1. Ca6N2SbAs (space group Fm-3m), +1.2% biaxial strain in the (110) plane: PBE energy relative to the unstrained cell 2.629 meV/atom, mean in-plane stress, positive in tension 1.608 GPa
2. ZrSn3C4 (space group P-43m), uniaxial strain ε = +1% along [001]: LDA (remark: doubtful: it includes the strain energy of another functional's geometry) energy relative to the unstrained cell 1.422 meV/atom
3. ordered W0.75Mo0.25Se1.5Te0.5 (space group Pm), -2.4% (001) biaxial strain, out-of-plane dimension fixed: PBE+D3(BJ) energy relative to the unstrained cell 17.25 meV/atom, mean in-plane stress, positive in tension -5.671 GPa
4. Mg3Zn4S3Se4 (space group Imm2), -4.5% biaxial strain in the (001) plane: SevenNet-l3i5 (machine-learned potential) energy relative to the unstrained cell 19.23 meV/atom, mean in-plane stress, positive in tension -3.084 GPa
5. spinel tin nitride (space group Fd-3m), +3.6% shear, axes [110] and [001]: PBE energy relative to the unstrained cell 6.872 meV/atom, shear stress 4.470 GPa
6. ordered Hg0.25Zn0.75Se0.5Te0.5 (space group Pmm2), -0.5% equibiaxial strain in (001): Stillinger-Weber (force field) energy relative to the unstrained cell 0.344 meV/atom, mean in-plane stress, positive in tension -0.409 GPa
7. Ta2O5 (space group Cm), +3% shear strain between [010] and [001]: r2SCAN energy relative to the unstrained cell 2.217 meV/atom, shear stress 1.826 GPa
8. wurtzite beryllium selenide (space group P6_3mc), +3% equibiaxial strain in (0001): r2SCAN energy relative to the unstrained cell 17.20 meV/atom, mean in-plane stress, positive in tension 5.224 GPa
9. IrPt7Si8 (space group Pm), +1.5% equibiaxial strain in (100): MACE-MPA-0 (machine-learned potential) energy relative to the unstrained cell 6.925 meV/atom, mean in-plane stress, positive in tension 4.785 GPa
10. potassium hexabromoselenate (K2SeBr6) (space group Fm-3m), uniaxial strain ε = -1% along [110]: LDA energy relative to the unstrained cell 0.299 meV/atom, uniaxial stress, positive in tension -0.302 GPa
11. ordered CdSe0.5Te0.5 (space group R3m), +2% (0001) biaxial strain, out-of-plane dimension fixed: PBEsol energy relative to the unstrained cell 7.023 meV/atom, mean in-plane stress, positive in tension 1.928 GPa
12. ordered W0.75Mo0.25Se2 (space group Pmm2), +3% [010] uniaxial strain, lateral dimensions fixed: PET-OMat-S+D3(BJ) (machine-learned potential) energy relative to the unstrained cell 2.811 meV/atom, uniaxial stress, positive in tension 1.381 GPa
13. Co4Hf4Si7 (space group I4/mmm), +2% equibiaxial strain in (001): SevenNet-0 (machine-learned potential) energy relative to the unstrained cell 10.68 meV/atom, mean in-plane stress, positive in tension 5.946 GPa
14. In2SSe2 (space group P-3m1), +2% (0001) biaxial strain, out-of-plane dimension fixed: PBE+D3(BJ) energy relative to the unstrained cell 7.462 meV/atom, mean in-plane stress, positive in tension 2.365 GPa
15. GaAlN2 (space group Pm), -1.5% biaxial strain in the (100) plane: PBEsol energy relative to the unstrained cell 7.562 meV/atom, mean in-plane stress, positive in tension -9.239 GPa
16. ordered Ba0.5Sr0.5F2 (space group P4/mmm), +2% (100) biaxial strain, out-of-plane dimension fixed: PET-MAD-S 1.6 (machine-learned potential) energy relative to the unstrained cell 6.902 meV/atom, mean in-plane stress, positive in tension 2.878 GPa
17. L12 Fe3Ni (space group Pm-3m), +0.5% uniaxial strain along [001]: EAM (force field) energy relative to the unstrained cell 0.068 meV/atom, uniaxial stress, positive in tension 0.423 GPa
18. SnGe6Si (space group Cm), +1.5% biaxial strain in the (001) plane: PET-OMAD-S (machine-learned potential) energy relative to the unstrained cell 3.721 meV/atom, mean in-plane stress, positive in tension 1.648 GPa
19. PbZnSe2 (space group R-3m), -3.6% (0001) biaxial strain, out-of-plane dimension fixed: PBEsol energy relative to the unstrained cell 28.84 meV/atom, mean in-plane stress, positive in tension -6.016 GPa
20. ZrNbCN (space group R3m), +1% uniaxial strain along [11-20]: PET-MAD-S 1.6 (machine-learned potential) energy relative to the unstrained cell 1.170 meV/atom, uniaxial stress, positive in tension 3.305 GPa
21. Ge3Si (space group P3m1), +1.5% biaxial strain in the (0001) plane: r2SCAN energy relative to the unstrained cell 5.446 meV/atom, mean in-plane stress, positive in tension 2.782 GPa
22. PdInSn2 (space group P-3m1), -2.4% equibiaxial strain in (10-10): PET-OMat-S (machine-learned potential) energy relative to the unstrained cell 5.855 meV/atom, mean in-plane stress, positive in tension -1.557 GPa
23. Li2CuO2 (space group C2/c), -1.5% uniaxial strain along [100], other dimensions held: SevenNet-0 (machine-learned potential) energy relative to the unstrained cell 0.815 meV/atom, uniaxial stress, positive in tension -1.657 GPa
24. WMo2Si6 (space group C222), +1.5% equibiaxial strain in (010): SevenNet-0 (machine-learned potential) energy relative to the unstrained cell 4.064 meV/atom, mean in-plane stress, positive in tension 3.184 GPa
25. Ga7AlP3As5 (space group Cm), +3% uniaxial strain along [001]: PBE energy relative to the unstrained cell 6.839 meV/atom, uniaxial stress, positive in tension 3.286 GPa
26. Rb2GeSe3 (space group C2/m), uniaxial strain ε = -2.4% along [001]: CHGNet 0.3.0 (machine-learned potential) energy relative to the unstrained cell 0.491 meV/atom, uniaxial stress, positive in tension -0.190 GPa
27. magnesium oxide (MgO), +4.5% (111) biaxial strain, out-of-plane dimension fixed: LAK energy relative to the unstrained cell 45.27 meV/atom, mean in-plane stress, positive in tension 16.64 GPa
28. In2GaSb2Bi (space group Imm2), uniaxial strain ε = -4.5% along [001]: LDA (remark: doubtful) energy relative to the unstrained cell 7.579 meV/atom
29. ordered In0.5Ga0.375Al0.125N (space group Pm), +1% equibiaxial strain in (001): GFN1-xTB (tight binding) energy relative to the unstrained cell 1.201 meV/atom, mean in-plane stress, positive in tension 1.267 GPa
30. ordered Hf0.25Ti0.75O2 (space group C2/m), +3.6% equibiaxial strain in (001): rSCAN energy relative to the unstrained cell 29.46 meV/atom, mean in-plane stress, positive in tension 12.23 GPa
31. lanthanum trihydride (LaH3) (space group Fm-3m), +1% [110] uniaxial strain, lateral dimensions fixed: MACE-MPA-0 (machine-learned potential) energy relative to the unstrained cell 0.589 meV/atom, uniaxial stress, positive in tension 1.734 GPa
32. hexagonal cadmium selenide, +0.75% shear, axes [11-20] and [1-100]: PBEsol energy relative to the unstrained cell 0.065 meV/atom, shear stress 0.101 GPa